Relaxed structures from a DFT study of an adatom of Zr on free-standing monolayer 2H-MoTe2

They can include metastable forms and reference structures, such as a clean host or a free molecule. Learned potentials proposed many of the starting structures, and made any amorphous part.

A slab (Mo36Te72Zr), relaxed in HSE06:
109
Lattice="21.0747 0 0 -10.5374 18.2512 0 0 0 20" pbc="T T F"
Te -8.761 17.33 7.329
Te 8.763 17.33 7.329
Te 7.029 2.034 7.421
Te 14.048 2.033 7.422
Te 3.529 2.065 7.422
Te 17.548 2.065 7.422
Te -1.756 5.08 7.446
Te 1.758 5.08 7.446
Te -1.756 11.134 7.449
Te 1.757 11.134 7.449
Te -6.949 14.121 7.398
Te 6.951 14.121 7.398
Te -3.47 14.163 7.42
Te 3.472 14.163 7.419
Te -1.756 17.23 7.425
Te 1.758 17.23 7.425
Te 0.001 2.011 7.527
Te 10.538 2.029 7.461
Te 5.275 5.087 7.479
Te 8.786 5.081 7.455
Te 12.291 5.081 7.455
Te 15.801 5.086 7.479
Te -3.525 8.118 7.471
Te 0.001 8.107 7.487
Te 3.527 8.118 7.47
Te 7.039 8.129 7.484
Te 10.538 8.133 7.547
Te 14.037 8.129 7.485
Te 0.001 14.18 7.471
Te -5.291 17.212 7.516
Te 5.293 17.212 7.516
Te -5.301 11.158 7.559
Te 5.303 11.158 7.558
Te 8.878 11.208 7.668
Te 12.199 11.209 7.669
Te 10.538 14.257 8.023
Mo 7.059 0.026 9.22
Mo 14.017 0.026 9.221
Mo 3.428 0.079 9.232
Mo 17.649 0.079 9.232
Mo 5.282 3.025 9.234
Mo 8.759 3.048 9.231
Mo 12.318 3.048 9.231
Mo 15.795 3.025 9.235
Mo 1.808 3.067 9.244
Mo 19.268 3.067 9.244
Mo 0.001 12.126 9.243
Mo -5.212 15.097 9.236
Mo 5.214 15.097 9.236
Mo -1.773 15.215 9.232
Mo 1.775 15.214 9.232
Mo -8.396 15.482 9.175
Mo 8.398 15.482 9.176
Mo 0.001 18.221 9.22
Mo 10.538 6.048 9.269
Mo -3.488 6.093 9.254
Mo 0.001 6.054 9.251
Mo 3.49 6.093 9.254
Mo 7.043 6.091 9.258
Mo 14.034 6.091 9.259
Mo -1.772 9.129 9.258
Mo 1.774 9.129 9.258
Mo 5.27 9.083 9.291
Mo 8.737 9.098 9.334
Mo 12.34 9.098 9.334
Mo 15.806 9.083 9.292
Mo -3.453 12.185 9.259
Mo 3.455 12.185 9.259
Mo 10.538 18.146 9.26
Mo 7.059 12.209 9.356
Mo 14.018 12.208 9.356
Mo 10.538 12.049 9.667
Zr 10.538 15.037 10.805
Te -5.272 17.227 10.939
Te 5.274 17.226 10.939
Te 0.001 2.018 10.975
Te 7.032 2.02 11.033
Te 10.538 2.016 10.991
Te 14.045 2.02 11.033
Te 3.537 2.065 11.049
Te 17.54 2.065 11.05
Te 8.777 5.042 11.047
Te 12.299 5.042 11.047
Te 5.269 5.061 11.016
Te 15.808 5.06 11.016
Te 0.001 8.1 11.024
Te -5.214 11.155 11.046
Te 5.216 11.155 11.046
Te 0.001 14.193 10.998
Te -1.754 17.24 11.021
Te 1.756 17.24 11.021
Te -1.753 5.068 11.053
Te 1.755 5.068 11.052
Te -3.495 8.098 11.067
Te 3.497 8.098 11.066
Te 6.988 8.055 11.103
Te 10.538 8.052 11.08
Te 14.088 8.056 11.103
Te -1.736 11.143 11.057
Te 1.738 11.143 11.056
Te -6.981 14.242 11.112
Te -3.469 14.19 11.066
Te 3.471 14.19 11.066
Te 6.983 14.242 11.112
Te 8.62 11.016 11.223
Te 12.457 11.016 11.224
Te -8.746 17.322 11.15
Te 8.748 17.322 11.151
Te 10.538 13.108 12.671

A slab (Mo36Te72Zr, charge +1, net moment 3 μB), relaxed in HSE06:
109
Lattice="21.0747 0 0 -10.5374 18.2512 0 0 0 20" pbc="T T F"
Te 3.511 2.031 7.329
Te 7.021 2.032 7.32
Te 10.535 2.032 7.306
Te 14.047 2.034 7.313
Te 17.551 2.04 7.331
Te -1.765 5.071 7.325
Te 1.759 5.06 7.335
Te 5.268 5.066 7.325
Te 8.78 5.073 7.304
Te 12.29 5.074 7.305
Te 15.802 5.071 7.325
Te -3.515 8.114 7.308
Te 0 8.099 7.325
Te 3.515 8.111 7.309
Te 7.027 8.112 7.31
Te 10.536 8.113 7.309
Te 14.045 8.113 7.307
Te -5.268 11.15 7.309
Te -1.756 11.152 7.306
Te 1.76 11.152 7.31
Te 5.273 11.155 7.312
Te 8.786 11.155 7.322
Te 12.288 11.156 7.328
Te -7.027 14.186 7.325
Te -3.52 14.199 7.32
Te 0.002 14.196 7.307
Te 3.524 14.201 7.315
Te 7.043 14.204 7.345
Te 10.536 14.193 7.348
Te -5.268 17.243 7.328
Te -1.754 17.239 7.303
Te 1.757 17.24 7.305
Te 5.275 17.247 7.333
Te -0.013 2.007 7.425
Te -8.79 17.232 7.411
Te 8.798 17.253 7.402
Mo 3.553 0.031 9.141
Mo 7.04 -0.001 9.105
Mo 10.535 0.001 9.093
Mo 14.035 0.008 9.103
Mo 17.534 0.036 9.137
Mo 5.265 3.038 9.12
Mo 8.782 3.049 9.097
Mo 12.288 3.048 9.096
Mo 15.793 3.042 9.119
Mo 19.25 3.078 9.145
Mo -3.514 6.1 9.109
Mo -0.004 6.068 9.121
Mo 3.515 6.095 9.111
Mo 7.031 6.085 9.1
Mo 10.534 6.084 9.096
Mo 14.04 6.09 9.099
Mo -1.762 9.128 9.1
Mo 1.763 9.124 9.1
Mo 5.268 9.124 9.099
Mo 8.782 9.123 9.102
Mo 12.292 9.12 9.102
Mo 15.804 9.124 9.098
Mo -7.012 12.158 9.11
Mo -3.512 12.161 9.098
Mo -0.001 12.166 9.094
Mo 3.515 12.169 9.099
Mo 7.025 12.155 9.111
Mo 10.532 12.164 9.128
Mo 12.302 15.145 9.15
Mo -5.279 15.211 9.116
Mo -1.753 15.216 9.096
Mo 1.758 15.212 9.096
Mo 5.269 15.211 9.121
Mo 1.802 3.056 9.15
Mo 8.794 15.191 9.16
Mo 10.536 18.225 9.222
Te 3.542 2.041 10.945
Te 7.043 2.031 10.892
Te 10.536 2.03 10.882
Te 14.025 2.033 10.896
Te 17.517 2.05 10.938
Te -0.011 2.115 10.89
Te -1.782 5.115 10.922
Te 1.775 5.107 10.916
Te 5.28 5.081 10.893
Te 8.785 5.072 10.889
Te 12.286 5.073 10.886
Te 15.79 5.086 10.89
Te -3.518 8.127 10.893
Te 0 8.12 10.887
Te 3.518 8.124 10.895
Te 7.025 8.111 10.888
Te 10.536 8.105 10.889
Te 14.048 8.112 10.889
Te -5.256 11.14 10.893
Te 5.261 11.146 10.892
Te 8.774 11.134 10.903
Te 12.302 11.135 10.896
Te -1.752 11.155 10.887
Te 1.755 11.156 10.884
Te -6.989 14.149 10.922
Te -3.501 14.191 10.885
Te 0.002 14.195 10.881
Te 3.502 14.192 10.894
Te 7.001 14.164 10.912
Te 10.54 14.161 10.944
Te -8.677 17.179 10.893
Te -5.219 17.235 10.91
Te -1.741 17.236 10.89
Te 1.746 17.237 10.886
Te 5.228 17.241 10.905
Te 8.646 17.175 11.02
Zr -10.46 18.246 12.697

A slab (Mo36Te72Zr, charge -1, net moment 1 μB), relaxed in HSE06:
109
Lattice="21.0747 0 0 -10.5374 18.2512 0 0 0 20" pbc="T T F"
Te 7.02 2.039 7.416
Te 10.531 2.033 7.446
Te 14.044 2.032 7.418
Te 3.524 2.078 7.427
Te 17.544 2.057 7.425
Te -1.77 5.088 7.447
Te 1.752 5.098 7.441
Te 8.777 5.09 7.445
Te 12.282 5.087 7.444
Te -1.77 11.136 7.436
Te 1.737 11.134 7.436
Te -6.954 14.126 7.371
Te 6.904 14.103 7.356
Te -3.477 14.162 7.405
Te 3.443 14.157 7.406
Te -1.765 17.232 7.416
Te 1.749 17.23 7.417
Te 8.785 17.333 7.399
Te -8.769 17.366 7.36
Te -0.001 2.068 7.475
Te 5.268 5.101 7.464
Te 15.79 5.092 7.461
Te -3.538 8.126 7.458
Te -0.014 8.115 7.469
Te 3.511 8.128 7.458
Te 7.025 8.14 7.471
Te 10.526 8.148 7.534
Te 14.027 8.138 7.47
Te -5.317 11.167 7.546
Te 5.28 11.157 7.545
Te -0.016 14.178 7.455
Te -5.291 17.207 7.501
Te 5.28 17.194 7.499
Te 12.187 11.223 7.65
Te 8.856 11.223 7.652
Te 10.521 14.286 8.022
Mo 7.051 0.026 9.21
Mo 14.013 0.015 9.21
Mo 3.461 0.085 9.227
Mo 17.598 0.069 9.228
Mo 15.787 3.043 9.224
Mo 1.779 3.09 9.237
Mo 5.282 3.051 9.225
Mo 8.756 3.052 9.218
Mo 12.306 3.051 9.218
Mo 19.284 3.07 9.238
Mo -3.512 6.102 9.242
Mo -0.009 6.077 9.24
Mo 3.488 6.107 9.243
Mo 7.032 6.103 9.246
Mo 14.027 6.098 9.245
Mo -1.782 9.131 9.245
Mo 1.753 9.132 9.246
Mo -0.016 12.128 9.231
Mo -3.464 12.187 9.246
Mo 3.431 12.181 9.247
Mo -5.209 15.089 9.224
Mo 5.176 15.081 9.225
Mo -1.781 15.211 9.22
Mo 1.749 15.209 9.22
Mo 8.314 15.396 9.182
Mo -8.369 15.464 9.175
Mo -0.007 18.229 9.208
Mo 0.04 0.055 9.261
Mo 10.53 6.06 9.254
Mo 5.253 9.088 9.279
Mo 8.718 9.112 9.317
Mo 12.333 9.112 9.316
Mo 15.795 9.092 9.277
Mo 7.028 12.213 9.339
Mo 14.004 12.221 9.34
Mo 10.524 12.058 9.638
Zr 10.528 15.088 10.762
Te -5.268 17.219 10.935
Te 5.255 17.208 10.94
Te 7.026 2.027 11.017
Te 10.531 2.021 10.98
Te 14.038 2.021 11.013
Te 0 2.089 11.02
Te 3.535 2.082 11.03
Te 17.53 2.064 11.032
Te 12.289 5.05 11.03
Te -1.769 5.082 11.033
Te 1.75 5.091 11.039
Te 5.263 5.077 11.009
Te 8.771 5.052 11.03
Te 15.794 5.069 11.009
Te -0.014 8.111 11.019
Te -1.752 11.145 11.043
Te 1.718 11.144 11.044
Te -5.232 11.164 11.031
Te 5.198 11.157 11.034
Te -0.017 14.191 10.99
Te -1.761 17.242 11.005
Te 1.744 17.24 11.005
Te -3.51 8.107 11.053
Te 3.482 8.108 11.055
Te 6.978 8.068 11.089
Te 10.527 8.07 11.059
Te 14.075 8.067 11.086
Te -6.984 14.246 11.116
Te -3.476 14.188 11.056
Te 3.441 14.183 11.056
Te 6.935 14.224 11.135
Te 8.762 17.347 11.097
Te -8.748 17.365 11.125
Te 8.61 11.035 11.202
Te 12.435 11.034 11.204
Te 10.529 13.166 12.644

A slab (Mo36Te72Zr, charge -1, net moment 3 μB), relaxed in HSE06:
109
Lattice="21.0747 0 0 -10.5374 18.2512 0 0 0 20" pbc="T T F"
Te 3.519 2.108 7.317
Te 8.784 5.069 7.349
Te 3.505 8.125 7.346
Te 7.015 8.108 7.345
Te 10.534 8.1 7.344
Te 5.249 11.14 7.339
Te -5.263 11.151 7.349
Te 1.751 11.154 7.347
Te 10.485 14.119 7.29
Te -3.486 14.179 7.329
Te 6.999 14.161 7.343
Te 1.762 17.235 7.349
Te 7.011 2.04 7.371
Te 10.538 2.024 7.354
Te 14.07 2.021 7.375
Te 17.59 2.022 7.384
Te 0.024 2.069 7.375
Te -1.755 5.07 7.384
Te 1.761 5.093 7.38
Te 5.274 5.091 7.355
Te 12.299 5.061 7.351
Te 15.814 5.06 7.358
Te -3.509 8.111 7.35
Te -0.001 8.116 7.351
Te 14.054 8.106 7.358
Te -1.754 11.15 7.358
Te 8.755 11.129 7.368
Te 12.282 11.142 7.365
Te -7.024 14.191 7.396
Te 0.006 14.196 7.351
Te 3.52 14.196 7.37
Te -5.283 17.238 7.401
Te -1.756 17.233 7.356
Te 5.287 17.235 7.36
Te -8.765 17.218 7.514
Te 8.846 17.207 7.494
Mo 7.052 0.01 9.146
Mo 12.294 3.038 9.14
Mo 8.785 3.051 9.139
Mo 3.531 6.121 9.145
Mo 7.031 6.092 9.138
Mo 10.541 6.079 9.135
Mo 14.055 6.072 9.14
Mo 17.549 6.097 9.148
Mo -5.255 9.125 9.138
Mo -1.752 9.121 9.141
Mo 1.75 9.133 9.14
Mo 5.257 9.128 9.136
Mo 8.77 9.094 9.136
Mo 12.281 9.105 9.137
Mo 3.508 12.15 9.139
Mo 6.973 12.141 9.145
Mo 14.061 12.126 9.144
Mo -3.504 12.169 9.142
Mo 0.007 12.168 9.138
Mo -1.75 15.194 9.142
Mo 1.753 15.213 9.14
Mo 0.01 18.244 9.138
Mo 3.516 18.227 9.148
Mo 17.513 0.02 9.177
Mo 0.021 0.175 9.24
Mo 3.588 0.213 9.175
Mo 15.828 3.047 9.161
Mo -1.75 3.055 9.184
Mo 1.801 3.078 9.174
Mo 5.25 3.085 9.158
Mo -0.003 6.114 9.16
Mo 10.507 12.148 9.151
Mo 8.763 15.021 9.167
Mo 12.144 14.993 9.17
Mo -5.18 15.156 9.158
Mo 5.282 15.212 9.155
Te -8.674 17.161 10.834
Te 7.028 2.041 10.923
Te 10.537 2.023 10.922
Te 14.05 2.021 10.923
Te -1.769 5.113 10.942
Te 1.777 5.13 10.936
Te 5.283 5.107 10.937
Te 8.787 5.072 10.924
Te 12.295 5.065 10.924
Te 15.803 5.077 10.939
Te -3.513 8.122 10.933
Te 0 8.135 10.942
Te 3.509 8.134 10.933
Te 7.016 8.109 10.927
Te 10.533 8.098 10.927
Te 14.052 8.108 10.916
Te -5.259 11.143 10.931
Te 5.243 11.133 10.939
Te 8.75 11.115 10.919
Te 12.287 11.129 10.921
Te -1.751 11.151 10.922
Te 1.751 11.156 10.93
Te -7.007 14.157 10.92
Te 0.007 14.193 10.928
Te 3.507 14.188 10.919
Te -5.24 17.238 10.918
Te -1.746 17.232 10.926
Te 1.752 17.232 10.933
Te 8.757 17.153 10.869
Te 17.564 2.034 10.968
Te 3.538 2.124 11.03
Te 6.978 14.135 10.968
Te 10.481 14.093 11.045
Te -3.471 14.17 10.966
Te 5.246 17.226 10.958
Te 0.027 2.203 11.092
Zr 10.588 18.142 12.71

A slab (Mo36Te72Zr, net moment 2 μB), relaxed in HSE06:
109
Lattice="21.0747 0 0 -10.5374 18.2512 0 0 0 20" pbc="T T F"
Te 10.486 14.113 7.313
Te 7.01 2.044 7.398
Te 10.536 2.029 7.378
Te 14.066 2.027 7.397
Te 17.584 2.022 7.408
Te 0.019 2.083 7.406
Te 3.518 2.101 7.352
Te -1.764 5.082 7.396
Te 1.766 5.099 7.399
Te 5.274 5.09 7.38
Te 8.782 5.071 7.372
Te 12.295 5.064 7.374
Te 15.808 5.063 7.381
Te -3.515 8.118 7.367
Te -0.002 8.118 7.373
Te 3.508 8.128 7.366
Te 7.015 8.107 7.368
Te 10.532 8.1 7.365
Te 14.049 8.107 7.377
Te 5.251 11.144 7.361
Te 8.755 11.125 7.386
Te 12.279 11.141 7.387
Te -5.267 11.154 7.368
Te -1.756 11.156 7.375
Te 1.752 11.159 7.368
Te -7.025 14.19 7.412
Te -3.492 14.188 7.355
Te 0.005 14.202 7.373
Te 3.521 14.202 7.39
Te 7.002 14.163 7.368
Te -5.28 17.243 7.42
Te -1.757 17.24 7.381
Te 1.765 17.242 7.375
Te 5.293 17.243 7.391
Te -8.763 17.211 7.527
Te 8.844 17.203 7.502
Mo 7.046 0.015 9.174
Mo 10.547 -0.001 9.164
Mo 17.537 0.015 9.211
Mo 0.015 0.159 9.249
Mo 3.581 0.188 9.206
Mo 12.293 3.042 9.166
Mo 15.825 3.048 9.187
Mo -1.763 3.073 9.207
Mo 1.798 3.087 9.205
Mo 5.247 3.085 9.188
Mo 8.784 3.055 9.166
Mo -0.005 6.106 9.176
Mo 3.531 6.124 9.169
Mo 7.03 6.092 9.164
Mo 10.539 6.081 9.16
Mo 14.051 6.075 9.163
Mo 17.547 6.103 9.169
Mo -5.261 9.128 9.157
Mo -1.757 9.125 9.16
Mo 1.753 9.135 9.16
Mo 5.258 9.129 9.159
Mo 8.77 9.095 9.16
Mo 12.28 9.105 9.159
Mo 6.981 12.141 9.168
Mo 10.502 12.144 9.176
Mo 14.057 12.131 9.165
Mo -3.509 12.172 9.161
Mo 0.005 12.171 9.158
Mo 3.51 12.156 9.161
Mo 8.771 15.036 9.186
Mo 12.145 14.995 9.187
Mo -5.194 15.17 9.18
Mo -1.752 15.2 9.165
Mo 1.756 15.217 9.163
Mo 5.283 15.216 9.179
Mo 3.519 18.24 9.174
Te 14.049 8.111 10.94
Te 8.748 11.111 10.947
Te 12.287 11.127 10.944
Te -1.754 11.156 10.942
Te 1.75 11.159 10.95
Te -7.009 14.156 10.943
Te 0.006 14.196 10.949
Te 3.508 14.191 10.944
Te 8.763 17.148 10.913
Te -8.682 17.152 10.859
Te 7.03 2.045 10.952
Te 10.537 2.028 10.95
Te 14.046 2.028 10.952
Te 17.561 2.038 10.991
Te 3.536 2.115 11.049
Te 0.021 2.204 11.009
Te -1.78 5.132 10.967
Te 1.78 5.147 10.963
Te 5.283 5.112 10.965
Te 8.786 5.076 10.952
Te 12.292 5.069 10.95
Te 15.799 5.084 10.962
Te -3.518 8.132 10.953
Te -0.002 8.136 10.956
Te 3.511 8.141 10.957
Te 7.015 8.111 10.951
Te 10.533 8.099 10.952
Te -5.262 11.146 10.952
Te 5.245 11.137 10.961
Te 6.982 14.138 10.986
Te -3.477 14.175 10.983
Te -5.235 17.236 10.95
Te -1.745 17.236 10.952
Te 1.753 17.236 10.957
Te 5.248 17.229 10.981
Te 10.481 14.086 11.059
Zr 0.063 -0.002 12.687

A slab (Mo36Te72Zr, charge -2), relaxed in HSE06:
109
Lattice="21.0747 0 0 -10.5374 18.2512 0 0 0 20" pbc="T T F"
Te 6.899 14.037 7.345
Te 17.58 2.095 7.431
Te 3.432 14.109 7.445
Te -8.726 17.352 7.441
Te 8.891 17.431 7.43
Te 7.041 2.025 7.492
Te 10.557 2.008 7.504
Te 14.08 2.006 7.453
Te 0.053 2.11 7.513
Te 3.551 2.059 7.522
Te -1.739 5.106 7.493
Te 1.786 5.108 7.508
Te 5.288 5.083 7.536
Te 8.793 5.069 7.508
Te 12.303 5.068 7.488
Te 15.811 5.099 7.489
Te -3.523 8.134 7.499
Te 0.001 8.118 7.522
Te 3.528 8.121 7.53
Te 7.036 8.119 7.537
Te 14.042 8.138 7.503
Te -1.769 11.139 7.494
Te 1.734 11.113 7.498
Te -7.001 14.152 7.453
Te -3.492 14.168 7.473
Te -0.009 14.167 7.522
Te -1.745 17.219 7.485
Te 1.785 17.203 7.471
Te 10.54 8.125 7.573
Te 5.276 11.138 7.611
Te -5.317 11.174 7.578
Te 5.346 17.108 7.585
Te -5.266 17.215 7.556
Te 8.857 11.182 7.685
Te 12.188 11.225 7.683
Te 10.358 14.32 8.07
Mo 8.081 15.544 9.14
Mo 17.656 0.135 9.237
Mo 15.813 3.052 9.247
Mo 3.516 18.244 9.246
Mo 3.499 0.044 9.31
Mo 7.073 0.01 9.284
Mo 0.142 0.128 9.316
Mo 5.312 3.041 9.305
Mo 8.788 3.033 9.283
Mo 12.343 3.029 9.26
Mo -1.754 3.09 9.277
Mo 1.8 3.107 9.306
Mo 10.555 6.044 9.301
Mo -3.497 6.11 9.278
Mo 0.015 6.092 9.297
Mo 3.517 6.105 9.315
Mo 7.051 6.084 9.314
Mo 14.049 6.097 9.276
Mo -1.773 9.131 9.296
Mo 1.757 9.12 9.312
Mo 5.27 9.078 9.347
Mo 12.344 9.104 9.345
Mo 15.803 9.1 9.312
Mo -0.013 12.115 9.293
Mo -3.477 12.179 9.297
Mo 3.415 12.158 9.312
Mo 5.178 14.927 9.278
Mo -5.226 15.12 9.283
Mo -1.776 15.2 9.283
Mo 1.774 15.185 9.281
Mo -8.51 15.425 9.253
Mo 0.027 18.205 9.266
Mo 8.744 9.086 9.37
Mo 7.06 12.173 9.386
Mo 14.009 12.209 9.378
Mo 10.51 12.052 9.655
Zr 10.29 15.134 10.754
Te 5.34 17.143 10.913
Te 10.576 2.002 11.032
Te 14.09 1.998 11.044
Te 15.812 5.068 11.04
Te -0.006 14.18 11.048
Te -5.24 17.21 11.028
Te 7.059 2.014 11.088
Te 0.028 2.129 11.093
Te 3.549 2.063 11.095
Te 17.551 2.089 11.067
Te 8.804 5.039 11.087
Te 12.325 5.033 11.065
Te -1.757 5.093 11.073
Te 1.77 5.104 11.106
Te 5.287 5.067 11.085
Te -3.509 8.108 11.091
Te -0.014 8.112 11.082
Te 3.499 8.109 11.122
Te 7.005 8.057 11.149
Te 10.559 8.056 11.104
Te 14.085 8.067 11.116
Te -1.761 11.142 11.095
Te 1.714 11.126 11.114
Te -5.243 11.16 11.08
Te 5.217 11.155 11.091
Te 3.447 14.143 11.141
Te -7.024 14.244 11.14
Te -3.493 14.183 11.102
Te -1.728 17.226 11.069
Te 1.8 17.225 11.055
Te 8.806 17.48 11.132
Te 8.643 11.021 11.249
Te 12.42 11.033 11.229
Te 7.011 14.194 11.197
Te -8.747 17.313 11.192
Te 10.543 13.227 12.655

A slab (Mo36Te72Zr, charge -2, net moment 2 μB), relaxed in HSE06:
109
Lattice="21.0747 0 0 -10.5374 18.2512 0 0 0 20" pbc="T T F"
Te 10.533 14.1 7.225
Te 3.506 2.103 7.328
Te 17.566 2.1 7.329
Te -3.474 14.166 7.324
Te 3.471 14.167 7.327
Te -0.001 2.026 7.426
Te 7.006 2.036 7.382
Te 10.535 2.022 7.379
Te 14.066 2.036 7.384
Te -1.758 5.084 7.392
Te 1.753 5.085 7.39
Te 5.268 5.089 7.38
Te 8.778 5.072 7.367
Te 12.293 5.071 7.366
Te 15.802 5.088 7.379
Te -3.512 8.12 7.363
Te -0.002 8.113 7.37
Te 3.507 8.12 7.364
Te 7.018 8.12 7.371
Te 10.535 8.102 7.363
Te 14.052 8.12 7.375
Te -1.756 11.144 7.372
Te 1.751 11.144 7.37
Te 8.785 11.14 7.39
Te 12.288 11.139 7.383
Te -5.263 11.156 7.368
Te 5.258 11.155 7.368
Te -7.032 14.201 7.446
Te -0.002 14.189 7.374
Te 7.02 14.195 7.436
Te -5.294 17.229 7.425
Te -1.765 17.227 7.369
Te 1.76 17.228 7.368
Te 5.288 17.228 7.424
Te -8.762 17.191 7.499
Te 8.759 17.185 7.504
Mo 0 0.05 9.228
Mo 7.047 0.012 9.16
Mo 14.023 0.009 9.16
Mo 3.551 0.204 9.185
Mo 17.516 0.2 9.185
Mo 1.794 3.075 9.187
Mo 5.244 3.07 9.171
Mo 8.773 3.052 9.155
Mo 12.297 3.053 9.155
Mo 15.829 3.071 9.172
Mo 19.279 3.071 9.187
Mo -3.521 6.113 9.164
Mo -0.002 6.105 9.171
Mo 3.515 6.113 9.163
Mo 7.03 6.096 9.156
Mo 10.537 6.079 9.153
Mo 14.04 6.093 9.157
Mo -5.252 9.131 9.156
Mo -1.757 9.119 9.158
Mo 1.752 9.121 9.158
Mo 5.25 9.129 9.156
Mo 8.787 9.101 9.158
Mo 12.281 9.105 9.158
Mo 7.009 12.117 9.165
Mo 14.056 12.111 9.165
Mo -3.499 12.172 9.158
Mo -0.001 12.156 9.155
Mo 3.492 12.169 9.158
Mo 10.541 12.183 9.176
Mo 8.973 14.977 9.19
Mo 12.079 14.992 9.19
Mo -5.135 15.137 9.171
Mo 5.138 15.136 9.171
Mo -1.763 15.188 9.156
Mo 1.758 15.191 9.156
Mo -0.001 18.23 9.152
Te 7.021 2.036 10.94
Te 10.535 2.02 10.927
Te 14.05 2.036 10.939
Te 5.277 5.1 10.946
Te 8.781 5.071 10.941
Te 12.29 5.071 10.943
Te 15.793 5.1 10.948
Te 7.017 8.119 10.941
Te 10.535 8.096 10.949
Te 14.052 8.119 10.938
Te -5.257 11.15 10.95
Te -1.753 11.146 10.941
Te 1.748 11.145 10.943
Te 5.251 11.148 10.949
Te 8.777 11.126 10.943
Te 12.295 11.125 10.949
Te -7.011 14.173 10.906
Te -0.002 14.188 10.936
Te 6.999 14.167 10.916
Te 8.684 17.148 10.86
Te -8.686 17.154 10.865
Te -5.256 17.229 10.918
Te -1.755 17.227 10.941
Te 1.751 17.227 10.942
Te 5.251 17.228 10.919
Te -0.001 2.1 10.992
Te 3.524 2.114 11.04
Te 17.548 2.111 11.039
Te -1.768 5.113 10.955
Te 1.764 5.114 10.957
Te -3.514 8.128 10.954
Te -0.002 8.127 10.954
Te 3.509 8.128 10.952
Te -3.46 14.16 11
Te 3.456 14.16 10.996
Te 10.533 14.085 11.16
Zr 10.533 18.118 12.775

A slab (Mo36Te72Zr, charge -1, net moment 1 μB), relaxed in HSE06:
109
Lattice="21.0747 0 0 -10.5374 18.2512 0 0 0 20" pbc="T T F"
Te 10.537 14.1 7.285
Te 7.012 2.043 7.415
Te 10.538 2.028 7.41
Te 14.064 2.043 7.415
Te 3.515 2.103 7.358
Te 17.561 2.103 7.359
Te -1.757 5.085 7.422
Te 1.757 5.085 7.422
Te 5.272 5.09 7.417
Te 8.781 5.076 7.397
Te 12.294 5.076 7.397
Te 15.804 5.09 7.416
Te -3.509 8.122 7.396
Te 0 8.113 7.407
Te 3.509 8.122 7.396
Te 7.021 8.12 7.401
Te 10.537 8.104 7.396
Te 14.054 8.12 7.401
Te -1.753 11.15 7.402
Te 1.753 11.15 7.402
Te 8.784 11.137 7.416
Te 12.29 11.137 7.415
Te -5.258 11.155 7.401
Te 5.258 11.155 7.401
Te -3.48 14.176 7.365
Te 0 14.196 7.41
Te 3.48 14.176 7.366
Te -1.761 17.235 7.4
Te 1.762 17.235 7.4
Te 0 2.008 7.496
Te -7.02 14.193 7.46
Te 7.019 14.192 7.459
Te -8.759 17.198 7.526
Te -5.288 17.237 7.46
Te 5.289 17.237 7.46
Te 8.759 17.197 7.527
Mo 7.053 0.019 9.194
Mo 14.022 0.019 9.194
Mo 3.553 0.211 9.222
Mo 17.522 0.21 9.222
Mo 1.827 3.082 9.226
Mo 5.247 3.067 9.208
Mo 8.777 3.059 9.188
Mo 12.298 3.059 9.188
Mo 15.828 3.067 9.208
Mo 19.248 3.082 9.226
Mo -3.514 6.116 9.198
Mo 0 6.098 9.207
Mo 3.514 6.116 9.198
Mo 7.036 6.1 9.19
Mo 10.538 6.082 9.186
Mo 14.04 6.099 9.19
Mo -5.255 9.128 9.188
Mo -1.757 9.126 9.191
Mo 1.757 9.126 9.191
Mo 5.255 9.128 9.188
Mo 8.786 9.104 9.19
Mo 12.289 9.105 9.19
Mo 7.014 12.118 9.195
Mo 14.06 12.117 9.195
Mo -3.496 12.175 9.191
Mo 0 12.159 9.188
Mo 3.497 12.175 9.191
Mo 10.538 12.17 9.209
Mo 8.947 15.008 9.217
Mo 12.126 15.009 9.216
Mo -5.159 15.146 9.206
Mo 5.16 15.145 9.206
Mo -1.764 15.2 9.19
Mo 1.765 15.2 9.19
Mo 0 18.237 9.185
Mo 10.538 18.243 9.283
Te -8.661 17.142 10.905
Te 8.662 17.142 10.905
Te 7.031 2.043 10.976
Te 10.538 2.027 10.962
Te 14.045 2.042 10.976
Te 0 2.106 10.969
Te -1.769 5.122 10.996
Te 1.77 5.122 10.997
Te 5.282 5.105 10.979
Te 8.785 5.076 10.977
Te 12.291 5.076 10.977
Te 15.793 5.105 10.979
Te -3.512 8.132 10.987
Te 0 8.13 10.984
Te 3.512 8.132 10.987
Te 7.02 8.12 10.976
Te 10.538 8.099 10.98
Te 14.055 8.12 10.976
Te -5.253 11.148 10.979
Te 5.253 11.147 10.98
Te 8.775 11.123 10.978
Te 12.3 11.122 10.979
Te -1.751 11.151 10.976
Te 1.751 11.151 10.976
Te -7 14.159 10.951
Te -3.465 14.168 11.026
Te 0 14.195 10.967
Te 3.465 14.168 11.025
Te 7 14.159 10.953
Te -5.244 17.237 10.952
Te -1.75 17.235 10.977
Te 1.751 17.235 10.977
Te 5.245 17.237 10.952
Te 3.54 2.116 11.086
Te 17.536 2.115 11.086
Te 10.537 14.085 11.157
Zr 10.538 18.164 12.715
